DFT results

- charge-compensated Y-doped tetragonal HfO₂ (P42/nmc) with Y on 12.5% of cation sites and vacancies on 3.12% of O sites, cell and ions relaxed to zero stress, single Hf₂₈Y₄O₆₂ SQS cell: DFT (PBEsol) (remark: the tetragonal cell is distorted, and is tetragonal only on average) shortest edge of the pseudocubic cell 5.097 Å, middle edge of the pseudocubic cell 5.100 Å, longest edge of the pseudocubic cell 5.124 Å
- polar o-Hf₀.₅Zr₀.₅O₂ with 6.25% of the cations replaced by Y and 1.56% of the O sites left vacant as compensation, epitaxial constraint: polar phase (111), biaxial strain -1%, orientation of lowest energy for this phase, 1 SQS, Hf₁₅Zr₁₅Y₂O₆₃: r2SCAN+rVV10 (remark: not checked against measurements) shortest edge of the pseudocubic cell 5.049 Å, middle edge of the pseudocubic cell 5.074 Å, longest edge of the pseudocubic cell 5.234 Å